Crystal & Symmetry & Theory & Result \\
\hline
TlCdInBr6 & P312 & PBEsol & bulk modulus B$_0$ 18 GPa \\
BaIrNiAu & R3m, no. 160 & r2SCAN & mass density 10.54 g/cm³; mean nearest-neighbour distance 2.674 Å; cell parameter a 4.413 Å; unit-cell parameter c 16.40 Å; ⟨d$_{NN}$⟩ (Au site, 6-fold coordination) 2.613 Å \\
Mg$_2$LiTlSe$_4$ & Cm, no. 8 & MACE-MPA-0 (machine-learned potential) & bulk modulus B$_0$ 32 GPa \\
CdGa2SnAs4 & I-42m & r²SCAN0 & calculated direct gap E$_g$,dir 1.343 eV \\